Calculated properties

| compound | symmetry | method | result |
|---|---|---|---|
| Pd$_{4}$AuIn$_{3}$ | P4/mmm | r2SCAN+rVV10 | net transport spin polarization along the majority-spin direction 0.00 %; rms Fermi velocity 9.20 10⁵ m/s; ω$_{p}$,min over all directions 6.36 eV; ρ × λ 10.4 10⁻¹⁶ Ω m²; best-axis ρλ product 9.9 10⁻¹⁶ Ω m²; ρλ along the worst axis 11.7 10⁻¹⁶ Ω m² |
| SrCuP | P6$_{3}$/mmc | DFT (r2SCAN) | net transport spin polarization along the majority-spin direction 0.00 %; ω$_{p}$,min over all directions 0.36 eV; largest principal value of the plasma frequency tensor 0.80 eV; ρ × λ 319.9 10⁻¹⁶ Ω m²; best-axis ρλ product 246.2 10⁻¹⁶ Ω m²; ρλ along the worst axis 798.2 10⁻¹⁶ Ω m² |
| Ca$_{2}$Ni$_{12}$As$_{7}$ | P$\bar{6}$ | DFT (r2SCAN) | net transport spin polarization along the majority-spin direction 0.00 %; ω$_{p}$,min over all directions 1.85 eV; largest principal value of the plasma frequency tensor 3.53 eV; ρ × λ 18.1 10⁻¹⁶ Ω m²; best-axis ρλ product 10.2 10⁻¹⁶ Ω m²; ρλ along the worst axis 29.6 10⁻¹⁶ Ω m² |
| AcPd2Si2 | C2/c | DFT (r2SCAN) | net transport spin polarization along the majority-spin direction 0.00 %; ω$_{p}$,min over all directions 2.48 eV; largest principal value of the plasma frequency tensor 4.35 eV; ρ × λ 19.0 10⁻¹⁶ Ω m²; best-axis ρλ product 14.4 10⁻¹⁶ Ω m²; ρλ along the worst axis 33.4 10⁻¹⁶ Ω m² |
| Ta$_{3}$Pd$_{2}$ | I4/mmm | r2SCAN+rVV10 | net transport spin polarization along the majority-spin direction 0.00 %; rms Fermi velocity 4.84 10⁵ m/s; ω$_{p}$,min over all directions 3.14 eV; ρ × λ 10.9 10⁻¹⁶ Ω m²; best-axis ρλ product 8.5 10⁻¹⁶ Ω m²; ρλ along the worst axis 24.4 10⁻¹⁶ Ω m² |
| parkerite-type Ni$_{3}$Bi$_{2}$S$_{2}$ | - | r2SCAN+rVV10 | net transport spin polarization along the majority-spin direction 0.00 %; rms Fermi velocity 5.83 10⁵ m/s; ω$_{p}$,min over all directions 3.22 eV; ρ × λ 21.3 10⁻¹⁶ Ω m²; best-axis ρλ product 17.0 10⁻¹⁶ Ω m²; ρλ along the worst axis 30.0 10⁻¹⁶ Ω m² |
| MoOs3 | Pm-3m | DFT (r2SCAN) | net transport spin polarization along the majority-spin direction 0.00 %; ω$_{p}$,min over all directions 7.48 eV; largest principal value of the plasma frequency tensor 7.48 eV; ρ × λ 6.2 10⁻¹⁶ Ω m²; best-axis ρλ product 6.2 10⁻¹⁶ Ω m²; ρλ along the worst axis 6.2 10⁻¹⁶ Ω m² |
| MgAu3 | Pm-3m | DFT (r2SCAN) | net transport spin polarization along the majority-spin direction 0.00 %; ω$_{p}$,min over all directions 8.52 eV; largest principal value of the plasma frequency tensor 8.52 eV; ρ × λ 8.8 10⁻¹⁶ Ω m²; best-axis ρλ product 8.8 10⁻¹⁶ Ω m²; ρλ along the worst axis 8.8 10⁻¹⁶ Ω m² |
| hexagonal barium zirconium selenide | - | r2SCAN+rVV10 | net transport spin polarization along the majority-spin direction 0.00 %; rms Fermi velocity 2.16 10⁵ m/s; ω$_{p}$,min over all directions 0.35 eV; ρ × λ 748.3 10⁻¹⁶ Ω m²; best-axis ρλ product 647.9 10⁻¹⁶ Ω m²; plasma energy along the a direction 0.42 eV |
| VMo3 | Fm-3m | DFT (r2SCAN) | net transport spin polarization along the majority-spin direction 0.00 %; ω$_{p}$,min over all directions 7.44 eV; largest principal value of the plasma frequency tensor 7.44 eV; ρ × λ 7.5 10⁻¹⁶ Ω m²; best-axis ρλ product 7.5 10⁻¹⁶ Ω m²; ρλ along the worst axis 7.5 10⁻¹⁶ Ω m² |
| Pd$_{3}$Bi$_{2}$S$_{2}$ | I2$_{1}$3 | r2SCAN+rVV10 | net transport spin polarization along the majority-spin direction 0.00 %; rms Fermi velocity 6.72 10⁵ m/s; ω$_{p}$,min over all directions 3.45 eV; ρ × λ 28.9 10⁻¹⁶ Ω m²; best-axis ρλ product 28.9 10⁻¹⁶ Ω m²; ρλ along the worst axis 28.9 10⁻¹⁶ Ω m² |
| Ti$_{2}$MoIr | Fm$\bar{3}$m | DFT (r2SCAN) | net transport spin polarization along the majority-spin direction 0.00 %; ω$_{p}$,min over all directions 5.64 eV; largest principal value of the plasma frequency tensor 5.64 eV; ρ × λ 7.8 10⁻¹⁶ Ω m²; best-axis ρλ product 7.8 10⁻¹⁶ Ω m²; ρλ along the worst axis 7.8 10⁻¹⁶ Ω m² |
| Pb$_{2}$P$_{3}$O$_{10}$ | Cm | DFT (r2SCAN) | net transport spin polarization along the majority-spin direction 0.00 %; ω$_{p}$,min over all directions 1.07 eV; largest principal value of the plasma frequency tensor 1.88 eV; ρ × λ 44.1 10⁻¹⁶ Ω m²; best-axis ρλ product 26.9 10⁻¹⁶ Ω m²; ρλ along the worst axis 74.6 10⁻¹⁶ Ω m² |
| GaSn$_{2}$Bi | I$\bar{4}$2d | DFT (r2SCAN) | net transport spin polarization along the majority-spin direction 0.00 %; ω$_{p}$,min over all directions 1.46 eV; largest principal value of the plasma frequency tensor 1.48 eV; ρ × λ 133.4 10⁻¹⁶ Ω m²; best-axis ρλ product 132.2 10⁻¹⁶ Ω m²; ρλ along the worst axis 135.9 10⁻¹⁶ Ω m² |
| beta-diplatinum silicide | - | DFT (r2SCAN) | net transport spin polarization along the majority-spin direction 0.00 %; ω$_{p}$,min over all directions 3.62 eV; largest principal value of the plasma frequency tensor 4.54 eV; ρ × λ 22.5 10⁻¹⁶ Ω m²; best-axis ρλ product 16.7 10⁻¹⁶ Ω m²; ρλ along the worst axis 27.3 10⁻¹⁶ Ω m² |
| bismuth monotelluride | Fm$\bar{3}$m | r2SCAN+rVV10 | net transport spin polarization along the majority-spin direction 0.00 %; rms Fermi velocity 14.36 10⁵ m/s; ω$_{p}$,min over all directions 10.37 eV; ρ × λ 6.7 10⁻¹⁶ Ω m²; best-axis ρλ product 6.7 10⁻¹⁶ Ω m²; ρλ along the worst axis 6.7 10⁻¹⁶ Ω m² |
| HgSn$_{2}$Bi$_{2}$ | I4/mmm | r2SCAN+rVV10 | net transport spin polarization along the majority-spin direction 0.00 %; rms Fermi velocity 8.17 10⁵ m/s; ω$_{p}$,min over all directions 3.21 eV; ρ × λ 24.9 10⁻¹⁶ Ω m²; best-axis ρλ product 21.6 10⁻¹⁶ Ω m²; ρλ along the worst axis 35.6 10⁻¹⁶ Ω m² |
| LiSb$_{2}$Te$_{4}$ | R$\bar{3}$m | r2SCAN+rVV10 | net transport spin polarization along the majority-spin direction 0.00 %; rms Fermi velocity 5.31 10⁵ m/s; ω$_{p}$,min over all directions 2.27 eV; ρ × λ 29.7 10⁻¹⁶ Ω m²; best-axis ρλ product 24.9 10⁻¹⁶ Ω m²; ρλ along the worst axis 48.5 10⁻¹⁶ Ω m² |
| Sc2AgHg | Fm-3m | DFT (r2SCAN) | net transport spin polarization along the majority-spin direction 0.00 %; ω$_{p}$,min over all directions 4.57 eV; largest principal value of the plasma frequency tensor 4.57 eV; ρ × λ 11.9 10⁻¹⁶ Ω m²; best-axis ρλ product 11.9 10⁻¹⁶ Ω m²; ρλ along the worst axis 11.9 10⁻¹⁶ Ω m² |
| B2 HfRu | Pm$\bar{3}$m | DFT (r2SCAN) | net transport spin polarization along the majority-spin direction 0.00 %; ω$_{p}$,min over all directions 4.26 eV; largest principal value of the plasma frequency tensor 4.26 eV; ρ × λ 23.0 10⁻¹⁶ Ω m²; best-axis ρλ product 23.0 10⁻¹⁶ Ω m²; ρλ along the worst axis 23.0 10⁻¹⁶ Ω m² |
| ruthenium diboride | P6/mmm | DFT (r2SCAN) | net transport spin polarization along the majority-spin direction 0.00 %; ω$_{p}$,min over all directions 5.81 eV; largest principal value of the plasma frequency tensor 6.79 eV; ρ × λ 6.2 10⁻¹⁶ Ω m²; best-axis ρλ product 5.1 10⁻¹⁶ Ω m²; ρλ along the worst axis 6.9 10⁻¹⁶ Ω m² |
| Hf$_{3}$SiC | Cmcm | DFT (r2SCAN) | net transport spin polarization along the majority-spin direction 0.00 %; ω$_{p}$,min over all directions 3.21 eV; largest principal value of the plasma frequency tensor 5.28 eV; ρ × λ 14.7 10⁻¹⁶ Ω m²; best-axis ρλ product 8.8 10⁻¹⁶ Ω m²; ρλ along the worst axis 23.1 10⁻¹⁶ Ω m² |
| Mg3TaIr4 | P4/mmm | DFT (r2SCAN) | net transport spin polarization along the majority-spin direction 0.00 %; ω$_{p}$,min over all directions 4.84 eV; largest principal value of the plasma frequency tensor 5.85 eV; ρ × λ 16.0 10⁻¹⁶ Ω m²; best-axis ρλ product 12.5 10⁻¹⁶ Ω m²; ρλ along the worst axis 18.7 10⁻¹⁶ Ω m² |
| NiCu$_{2}$Zn | P4/mmm | DFT (r2SCAN) | net transport spin polarization along the majority-spin direction 0.00 %; ω$_{p}$,min over all directions 4.53 eV; largest principal value of the plasma frequency tensor 6.61 eV; ρ × λ 11.6 10⁻¹⁶ Ω m²; best-axis ρλ product 9.8 10⁻¹⁶ Ω m²; ρλ along the worst axis 18.5 10⁻¹⁶ Ω m² |
| V$_{3}$S | P4$_{2}$/nbc | DFT (r2SCAN) | net transport spin polarization along the majority-spin direction 0.00 %; ω$_{p}$,min over all directions 1.80 eV; largest principal value of the plasma frequency tensor 1.99 eV; ρ × λ 25.9 10⁻¹⁶ Ω m²; best-axis ρλ product 25.1 10⁻¹⁶ Ω m²; ρλ along the worst axis 26.3 10⁻¹⁶ Ω m² |
| Cu$_{3}$Ag | P4/nmm | DFT (r2SCAN) | net transport spin polarization along the majority-spin direction 0.00 %; ω$_{p}$,min over all directions 8.38 eV; largest principal value of the plasma frequency tensor 8.73 eV; ρ × λ 7.7 10⁻¹⁶ Ω m²; best-axis ρλ product 7.3 10⁻¹⁶ Ω m²; ρλ along the worst axis 8.6 10⁻¹⁶ Ω m² |
| Nb2PdTe6 | C2/m | r2SCAN+rVV10 | net transport spin polarization along the majority-spin direction 0.00 %; rms Fermi velocity 4.00 10⁵ m/s; ω$_{p}$,min over all directions 0.70 eV; ρ × λ 56.7 10⁻¹⁶ Ω m²; best-axis ρλ product 27.3 10⁻¹⁶ Ω m²; ρλ along the worst axis 290.2 10⁻¹⁶ Ω m² |
| Hf3N | P6322 | r2SCAN+rVV10 | net transport spin polarization along the majority-spin direction 0.00 %; rms Fermi velocity 3.53 10⁵ m/s; ω$_{p}$,min over all directions 1.46 eV; ρ × λ 42.9 10⁻¹⁶ Ω m²; best-axis ρλ product 22.1 10⁻¹⁶ Ω m²; ρλ along the worst axis 80.7 10⁻¹⁶ Ω m² |
| CaRhP | P213 | DFT (r2SCAN) | net transport spin polarization along the majority-spin direction 0.00 %; ω$_{p}$,min over all directions 2.48 eV; largest principal value of the plasma frequency tensor 2.48 eV; ρ × λ 37.9 10⁻¹⁶ Ω m²; best-axis ρλ product 37.9 10⁻¹⁶ Ω m²; ρλ along the worst axis 37.9 10⁻¹⁶ Ω m² |
| Sc2CoGa8 | P4/mmm | DFT (r2SCAN) | net transport spin polarization along the majority-spin direction 0.00 %; ω$_{p}$,min over all directions 3.55 eV; largest principal value of the plasma frequency tensor 5.48 eV; ρ × λ 15.1 10⁻¹⁶ Ω m²; best-axis ρλ product 12.5 10⁻¹⁶ Ω m²; ρλ along the worst axis 25.5 10⁻¹⁶ Ω m² |
| Ca$_{4}$Zn$_{2}$N | I4$_{1}$/amd | DFT (r2SCAN) | net transport spin polarization along the majority-spin direction 0.00 %; ω$_{p}$,min over all directions 1.04 eV; largest principal value of the plasma frequency tensor 3.09 eV; ρ × λ 30.1 10⁻¹⁶ Ω m²; best-axis ρλ product 21.8 10⁻¹⁶ Ω m²; ρλ along the worst axis 127.8 10⁻¹⁶ Ω m² |
| LiSrTl4 | Cmcm | DFT (r2SCAN) | net transport spin polarization along the majority-spin direction 0.00 %; ω$_{p}$,min over all directions 3.80 eV; largest principal value of the plasma frequency tensor 5.31 eV; ρ × λ 18.9 10⁻¹⁶ Ω m²; best-axis ρλ product 15.0 10⁻¹⁶ Ω m²; ρλ along the worst axis 24.4 10⁻¹⁶ Ω m² |